Calculated properties

| Formula | Symmetry | Method | Result |
|---|---|---|---|
| hexagonal LuZnHfN₃ | P6₃mc | r2SCAN+rVV10 | calculated density 10.31 g/cc; cohesive energy 6.11 eV/atom |
| LiAlSiS4 | P-42c | DFT (r2SCAN) | 58.4 nm reflectivity calculated with time-dependent DFT 5.4 %; 30.4 nm reflectivity calculated with time-dependent DFT 0.13 %; absorption length at 58.4 nm (TDDFT) 26.3 nm; absorption length at 30.4 nm (TDDFT) 455.9 nm |
| Ti3B2C2 | R-3m | DFT (r2SCAN) | calculated density 4.74 g/cc; cohesive energy 6.98 eV/atom; total DOS at the Fermi energy 0.129 per eV per atom |
| orthorhombic Pd₄CuH₂ | Immm | DFT (r2SCAN) | calculated density 10.57 g/cc; formation energy with respect to competing phases 43 meV atom⁻¹; cohesive energy 3.63 eV/atom; total DOS at the Fermi energy 0.31 per eV per atom |
| trigonal CaHf₂N₃ | P-3m1 | DFT (r2SCAN) | total magnetic moment per atom 0.0 μB per atom |
| tetragonal CdSi₇P₂ | I-4m2 | TASK | computed offset of the lowest direct gap above the band gap from the TASK meta-GGA 0.00 eV |
| chalcopyrite GaAlP₂ | - | DFT (r2SCAN) | cell volume per atom 20 Å^3/atom |
| orthorhombic CuPdSe₂Cl | Pnma | r2SCAN+rVV10 | calculated density 6.08 g/cc; cohesive energy 3.51 eV/atom |